{"formula": "ScGaN2", "sg": "P3m1", "case": "at 3 GPa", "xc": "DFT-PBEsol", "mean electron mass [m_e]": 0.22}
{"formula": "rhombohedral Ga2Co4MnV", "sg": "R-3m", "case": "R-3m site ordering, fraction of unlike pairs = 100%", "xc": "DFT-PBEsol", "density of states within about 0.4 eV of the Fermi level [states/eV per atom]": 0.575, "spin polarisation near the Fermi level [%]": 56.59, "largest spin moment on one atom [μB]": 2.944}
{"formula": "trigonal NiCoCl6", "sg": "P-31m", "xc": "DFT-PBEsol", "net moment [μB/atom]": 0.12}
{"formula": "CrMn2Pd", "sg": "Fm-3m", "xc": "DFT-r2SCAN", "net moment [μB/atom]": 3.10}